Calculated properties

Calculations on LaRhAl2 (Cmcm) with DFT-r2SCAN yield a Vzz(Al) of 2.39 ×10²¹ V/m², an asymmetry parameter of the electric field gradient at Al of 0.03, a size of the Al NMR quadrupolar coupling CQ of 8.48 MHz and a highest zero-field quadrupole resonance frequency of the Al nuclei of 2.54 MHz.
With DFT-r2SCAN, we obtain for TaO2 (I4_1/a) a Vzz(Ta) of -8.71 ×10²¹ V/m², an asymmetry parameter of the electric field gradient at Ta of 0.93, a size of the Ta NMR quadrupolar coupling CQ of 667 MHz and a highest zero-field quadrupole resonance frequency of the Ta nuclei of 130 MHz.
With DFT-r2SCAN, we obtain for Na2Bi5AuO11 (P4/mbm) a Vzz(Na) of 0.87 ×10²¹ V/m², an asymmetry parameter of the electric field gradient at Na of 0.20, a size of the Na NMR quadrupolar coupling CQ of 2.20 MHz and a highest zero-field quadrupole resonance frequency of the Na nuclei of 1.11 MHz.
Calculations on LaZrIr2Zn (I-4m2) with DFT-r2SCAN yield a Vzz(La) of 10.3 ×10²¹ V/m², an asymmetry parameter of the electric field gradient at La of 0.00, a size of the La NMR quadrupolar coupling CQ of 51.5 MHz, a highest zero-field quadrupole resonance frequency of the La nuclei of 11.0 MHz, a Vzz(Zr) of 3.01 ×10²¹ V/m² and an asymmetry parameter of the electric field gradient at Zr of 0.00.
Calculations on Ba3LaRh2O9 (P-3m1) with DFT-r2SCAN yield a Vzz(La) of -6.73 ×10²¹ V/m², an asymmetry parameter of the electric field gradient at La of 0.00, a size of the La NMR quadrupolar coupling CQ of 33.5 MHz, a highest zero-field quadrupole resonance frequency of the La nuclei of 7.19 MHz, a Vzz(Rh) of -1.51 ×10²¹ V/m² and an asymmetry parameter of the electric field gradient at Rh of 0.00.
Calculations on GaPTeS3 (P1) with r²SCAN+rVV10 yield a Vzz(Te) of -70.3 ×10²¹ V/m² and an asymmetry parameter of the electric field gradient at Te of 0.99.
With r²SCAN+rVV10, we obtain for Tl2PbGeBr6 (P21/c) a Vzz(Tl) of -4.18 ×10²¹ V/m², an asymmetry parameter of the electric field gradient at Tl of 0.29, a Vzz(Pb) of 2.80 ×10²¹ V/m², an asymmetry parameter of the electric field gradient at Pb of 0.57, a Vzz(Ge) of 0.37 ×10²¹ V/m² and an asymmetry parameter of the electric field gradient at Ge of 0.76.
Calculations on MgNi5Sb (P4/mmm) with DFT-r2SCAN yield a Vzz(Mg) of -0.23 ×10²¹ V/m², an asymmetry parameter of the electric field gradient at Mg of 0.00, a size of the Mg NMR quadrupolar coupling CQ of 1.11 MHz, a highest zero-field quadrupole resonance frequency of the Mg nuclei of 0.332 MHz, a Vzz(Sb) of -6.04 ×10²¹ V/m² and an asymmetry parameter of the electric field gradient at Sb of 0.00.
With DFT-r2SCAN, we obtain for Y2ScIn9 (P4/mmm) a Vzz(Y) of 0.57 ×10²¹ V/m², an asymmetry parameter of the electric field gradient at Y of 0.00, a Vzz(Sc) of -0.52 ×10²¹ V/m², an asymmetry parameter of the electric field gradient at Sc of 0.00, a size of the Sc NMR quadrupolar coupling CQ of 2.75 MHz and a highest zero-field quadrupole resonance frequency of the Sc nuclei of 0.589 MHz.
With r²SCAN+rVV10, we obtain for C11H9BrO4 (P21) a Vzz(Br) of 75.3 ×10²¹ V/m², an asymmetry parameter of the electric field gradient at Br of 0.15, a size of the Br NMR quadrupolar coupling CQ of 562 MHz and a highest zero-field quadrupole resonance frequency of the Br nuclei of 282 MHz.
With DFT-r2SCAN, we obtain for Cr2NiPt6 (Fmmm) a Vzz(Cr) of 0.80 ×10²¹ V/m², an asymmetry parameter of the electric field gradient at Cr of 0.99, a size of the Cr NMR quadrupolar coupling CQ of 2.91 MHz, a highest zero-field quadrupole resonance frequency of the Cr nuclei of 1.68 MHz, a Vzz(Ni) of -5.30 ×10²¹ V/m² and an asymmetry parameter of the electric field gradient at Ni of 0.62.
Calculations on La2GaGe3 (Pmm2) with DFT-r2SCAN yield a Vzz(Ga) of 2.69 ×10²¹ V/m², an asymmetry parameter of the electric field gradient at Ga of 0.74, a size of the Ga NMR quadrupolar coupling CQ of 11.1 MHz and a highest zero-field quadrupole resonance frequency of the Ga nuclei of 6.05 MHz.
With DFT-r2SCAN, we obtain for ZnGeAs2 (P-4m2) a Vzz(Zn) of -0.79 ×10²¹ V/m², an asymmetry parameter of the electric field gradient at Zn of 0.00, a size of the Zn NMR quadrupolar coupling CQ of 2.34 MHz, a highest zero-field quadrupole resonance frequency of the Zn nuclei of 0.703 MHz, a Vzz(Ge) of 0.00 ×10²¹ V/m² and a Vzz(As) of -21.5 ×10²¹ V/m².
With DFT-r2SCAN, we obtain for Ag2TiV2Se6 (C2/m) a Vzz(V) of -2.84 ×10²¹ V/m², an asymmetry parameter of the electric field gradient at V of 0.08, a size of the V NMR quadrupolar coupling CQ of 3.57 MHz and a highest zero-field quadrupole resonance frequency of the V nuclei of 0.764 MHz.
With r²SCAN+U, we obtain for SrCoO3 (R-3m) a Vzz(Sr) of -1.57 ×10²¹ V/m², an asymmetry parameter of the electric field gradient at Sr of 0.00, a size of the Sr NMR quadrupolar coupling CQ of 11.6 MHz, a highest zero-field quadrupole resonance frequency of the Sr nuclei of 1.93 MHz, a Vzz(Co) of -17.0 ×10²¹ V/m² and an asymmetry parameter of the electric field gradient at Co of 0.00.
With DFT-r2SCAN, we obtain for In4Sn (C2/m) a Vzz(Sn) of 7.63 ×10²¹ V/m² and an asymmetry parameter of the electric field gradient at Sn of 0.19.
With DFT-r2SCAN, we obtain for LiBaBiS3 (Pnma) a Vzz(Li) of 0.026 ×10²¹ V/m², an asymmetry parameter of the electric field gradient at Li of 0.57, a size of the Li NMR quadrupolar coupling CQ of 0.025 MHz, a highest zero-field quadrupole resonance frequency of the Li nuclei of 0.013 MHz, a Vzz(Ba) of 1.35 ×10²¹ V/m² and an asymmetry parameter of the electric field gradient at Ba of 0.00.
Calculations on ordered MgSn0.5Ge0.5N2 (Pmn2_1) with DFT-r2SCAN yield a Vzz(Mg) of -0.86 ×10²¹ V/m², an asymmetry parameter of the electric field gradient at Mg of 0.50, a size of the Mg NMR quadrupolar coupling CQ of 4.15 MHz, a highest zero-field quadrupole resonance frequency of the Mg nuclei of 1.19 MHz, a Vzz(Sn) of 4.16 ×10²¹ V/m² and an asymmetry parameter of the electric field gradient at Sn of 0.30.
With DFT-r2SCAN, we obtain for Ni2VSe4 (C2/m) a Vzz(Ni) of -1.01 ×10²¹ V/m², an asymmetry parameter of the electric field gradient at Ni of 0.30, a size of the Ni NMR quadrupolar coupling CQ of 3.97 MHz, a highest zero-field quadrupole resonance frequency of the Ni nuclei of 2.01 MHz, a Vzz(V) of -4.13 ×10²¹ V/m² and an asymmetry parameter of the electric field gradient at V of 0.51.
With DFT-r2SCAN, we obtain for Sc3Ni4Ge2Si2 (Immm) a Vzz(Ni) of -3.19 ×10²¹ V/m², an asymmetry parameter of the electric field gradient at Ni of 0.59, a size of the Ni NMR quadrupolar coupling CQ of 12.5 MHz, a highest zero-field quadrupole resonance frequency of the Ni nuclei of 6.59 MHz, a Vzz(Ge) of -5.93 ×10²¹ V/m² and an asymmetry parameter of the electric field gradient at Ge of 0.69.
Calculations on GeRuSe (Pmn2_1) with DFT-r2SCAN yield a Vzz(Ge) of -23.4 ×10²¹ V/m², an asymmetry parameter of the electric field gradient at Ge of 0.12, a size of the Ge NMR quadrupolar coupling CQ of 111 MHz, a highest zero-field quadrupole resonance frequency of the Ge nuclei of 18.5 MHz, a Vzz(Ru) of 14.2 ×10²¹ V/m² and an asymmetry parameter of the electric field gradient at Ru of 0.90.
Calculations on MgIn6Cl8 (R-3) with r²SCAN+rVV10 yield a Vzz(Mg) of 0.049 ×10²¹ V/m², an asymmetry parameter of the electric field gradient at Mg of 0.00, a size of the Mg NMR quadrupolar coupling CQ of 0.235 MHz, a highest zero-field quadrupole resonance frequency of the Mg nuclei of 0.071 MHz, a Vzz(In) of -6.60 ×10²¹ V/m² and an asymmetry parameter of the electric field gradient at In of 0.39.
With r²SCAN+rVV10, we obtain for Ag3TaS4 (P-43m) a Vzz(Ag) of -4.66 ×10²¹ V/m², an asymmetry parameter of the electric field gradient at Ag of 0.00, a Vzz(Ta) of 0.00 ×10²¹ V/m², a Vzz(S) of -2.94 ×10²¹ V/m², an asymmetry parameter of the electric field gradient at S of 0.00 and a size of the S NMR quadrupolar coupling CQ of 4.93 MHz.
Calculations on RhTiF6 (P-1) with r²SCAN+U yield a Vzz(Rh) of -16.7 ×10²¹ V/m², an asymmetry parameter of the electric field gradient at Rh of 0.03, a Vzz(Ti) of -5.10 ×10²¹ V/m², an asymmetry parameter of the electric field gradient at Ti of 0.09, a size of the Ti NMR quadrupolar coupling CQ of 30.5 MHz and a highest zero-field quadrupole resonance frequency of the Ti nuclei of 6.53 MHz.
With r²SCAN+rVV10, we obtain for Tl3ThSb3Se8 (R-3m) a Vzz(Sb) of 2.74 ×10²¹ V/m², an asymmetry parameter of the electric field gradient at Sb of 0.16, a size of the Sb NMR quadrupolar coupling CQ of 35.9 MHz and a highest zero-field quadrupole resonance frequency of the Sb nuclei of 10.7 MHz.
Calculations on Zr6CoRh2 (Amm2) with DFT-r2SCAN yield a Vzz(Co) of 4.64 ×10²¹ V/m², an asymmetry parameter of the electric field gradient at Co of 0.82, a size of the Co NMR quadrupolar coupling CQ of 47.1 MHz, a highest zero-field quadrupole resonance frequency of the Co nuclei of 9.36 MHz, a Vzz(Rh) of -14.0 ×10²¹ V/m² and an asymmetry parameter of the electric field gradient at Rh of 0.78.
Calculations on Mg3Al (I4/mmm) with DFT-r2SCAN yield a Vzz(Al) of 0.60 ×10²¹ V/m², an asymmetry parameter of the electric field gradient at Al of 0.00, a size of the Al NMR quadrupolar coupling CQ of 2.14 MHz and a highest zero-field quadrupole resonance frequency of the Al nuclei of 0.642 MHz.
With DFT-r2SCAN, we obtain for Pd8As2Te (C2/m) a Vzz(As) of -3.49 ×10²¹ V/m², an asymmetry parameter of the electric field gradient at As of 0.83, a size of the As NMR quadrupolar coupling CQ of 26.3 MHz, a highest zero-field quadrupole resonance frequency of the As nuclei of 14.6 MHz, a Vzz(Te) of 5.62 ×10²¹ V/m² and an asymmetry parameter of the electric field gradient at Te of 0.51.
Calculations on Zr2TaRu3 (Cmmm) with DFT-r2SCAN yield a Vzz(Zr) of -1.00 ×10²¹ V/m², an asymmetry parameter of the electric field gradient at Zr of 0.44, a size of the Zr NMR quadrupolar coupling CQ of 4.24 MHz, a highest zero-field quadrupole resonance frequency of the Zr nuclei of 1.23 MHz, a Vzz(Ta) of 2.96 ×10²¹ V/m² and an asymmetry parameter of the electric field gradient at Ta of 0.89.
Calculations on Y5ZnSe4 (I4/m) with DFT-r2SCAN yield a Vzz(Zn) of -0.42 ×10²¹ V/m², an asymmetry parameter of the electric field gradient at Zn of 0.00, a size of the Zn NMR quadrupolar coupling CQ of 1.25 MHz, a highest zero-field quadrupole resonance frequency of the Zn nuclei of 0.375 MHz, a Vzz(Se) of 2.64 ×10²¹ V/m² and an asymmetry parameter of the electric field gradient at Se of 0.78.
With r²SCAN+rVV10, we obtain for C6H12MgO14P2 (P-1) a Vzz(Mg) of 1.03 ×10²¹ V/m², an asymmetry parameter of the electric field gradient at Mg of 0.47, a size of the Mg NMR quadrupolar coupling CQ of 4.95 MHz, a highest zero-field quadrupole resonance frequency of the Mg nuclei of 1.43 MHz, a Vzz(P) of -5.52 ×10²¹ V/m² and an asymmetry parameter of the electric field gradient at P of 0.89.
With DFT-r2SCAN, we obtain for CaZn2Ga (Amm2) a Vzz(Ga) of -2.66 ×10²¹ V/m², an asymmetry parameter of the electric field gradient at Ga of 0.26, a size of the Ga NMR quadrupolar coupling CQ of 11.0 MHz and a highest zero-field quadrupole resonance frequency of the Ga nuclei of 5.55 MHz.